Calculated properties

According to PBEsol, a neutral Pd vacancy in Ti2PdN (R-3m) (28-atom cell, from the pure elements) has an energy of formation of 2.88 eV.
At the HSEsol level, a neutral In vacancy (site 1 of 5) in Ba2AgIn7 (P-4m2) (30-atom cell) shows a density of electronic states g(E) within roughly 0.4 eV on either side of the Fermi level of 0.371 states/eV per atom.
According to PBEsol, a (0001) film of Co (about 10 Å thick) has a computed band gap of 0.00 eV.
At the r2SCAN level, the Va_As^× defect (site 1 of 2) in monoclinic As2Ga6NP3 (Pm, no. 6) (24-atom cell, chemical potentials of the pure elements) shows an energy of formation of 3.04 eV.
At the r2SCAN level, a neutral Zn vacancy (site 3 of 3) in CdZn5O6 (C2/m) (24-atom cell) shows a cell spin magnetic moment of 2 μB and a largest local spin magnetic moment μ_spin of 0.188 μB.
At the LDA level, a neutral Si vacancy (site 5 of 6) in Si2CGe (Pmm2) (48-atom cell) shows a density of electronic states g(E) within roughly 0.4 eV on either side of the Fermi level of 0.127 states/eV per atom.
According to SCAN, Pt substituting for Ni in IrNi2Sb6 (P-31m) (1 in 6) has a density of electronic states g(E) within roughly 0.4 eV on either side of the Fermi level of 0.328 states/eV per atom.
At the optPBE-vdW level, the (001) surface of ScTiSi (P4/nmm) (21.5 Å film) shows an electron work function of 3.39 eV.